DFT results

compound & space group & system & functional & theoretical energy gap [eV] & measured \\
\hline
Ti4AuZn & P4/mmm & on the lattice of Ti4NiZn & vdW-DF3-opt2 & 0.00 & - \\
MgLa2HfO6 & R-3 & on the lattice of MgLa2GeO6 & DD-r2SCANH & 7.32 & - \\
monoclinic HfO2 & - & strained +1.12% in shear between [001] and [010] & evGW@r2SCAN & 6.43 & unstrained HfO2 (monoclinic, P21/c): band gap 5.7 eV \\
Ir3Nb & P63/mmc & - & DFT-r2SCAN & 0.00 & - \\
In2MgS4 & I-42m & - & DFT-HSE06 & 2.77 & - \\
MoTa3N2 & P3m1 & - & DFT-HSE06 & 0.00 & - \\
H2AlCl5 & P1 & - & DD-r2SCANH & 9.15 & - \\
Ge4TeSeS4 & P1 & - & DFT-PBEsol & 1.21 & - \\